First-principles data

With rev-vdW-DF2, we obtain for an ordered monolayer of the amine C18H39N (R-NH2 → RNH2*, R = octadecyl) on uncoated rutile-phase TiO2(110) (2.61 molecules per nm², 1 per cell) (remark: not checked against measurements; sensitive to the slab's thickness) a monolayer formation energy per molecule from the uncoated substrate and the vapor (negative values favorable) of -2.81 eV and a monolayer formation energy per unit area from the uncoated surface and the gas (negative if favourable) of -7.3 eV/nm².
Calculations on an ordered monolayer of the phosphonic acid C11H23O3P (R-PO(OH)2 → RPO3H* + ½ H2, R = undec-10-enyl) on bare Ag(111) substrate (3.47 molecules per nm², 1 per cell) with optB88-vdW on rev-vdW-DF2 geometries (remark: not checked against measurements) yield a monolayer formation energy per molecule from the uncoated substrate and the vapor (negative values favorable) of -2.38 eV.
With rev-vdW-DF2, we obtain for an ordered monolayer of the carboxylic acid C3H6O2 (R-COOH → RCOO* + ½ H2, R = ethyl) on bare Al(111) substrate (4.84 molecules per nm², 1 per cell) (remark: not checked against measurements; a thicker slab binds a little more weakly) a monolayer formation energy per molecule from the uncoated substrate and the vapor (negative values favorable) of -1.94 eV and a monolayer formation energy per unit area from the uncoated surface and the gas (negative if favourable) of -9.4 eV/nm².
With optB88-vdW on rev-vdW-DF2 geometries, we obtain for an ordered monolayer of the sulfonic acid C12H26O3S (R-SO3H → RSO3* + H*, R = dodecyl, H* on a surface anion) on bare rutile SnO2(110) (4.66 molecules per nm², 2 per cell) (remark: not checked against measurements; sensitive to the slab's thickness; not every molecule is bonded to the surface) a monolayer formation energy per molecule from the uncoated substrate and the vapor (negative values favorable) of -3.54 eV.
Calculations on an ordered monolayer of the thiol C4H10S (R-SH → RS* + H*, R = butyl, H* on a surface anion) on bare tetragonal SrTiO3(001), TiO2-ended (3.3 molecules per nm², 1 per cell) with BEEF-vdW on rev-vdW-DF2 geometries (remark: not checked against measurements) yield a monolayer formation energy per molecule from the uncoated substrate and the vapor (negative values favorable) of -1.03 eV.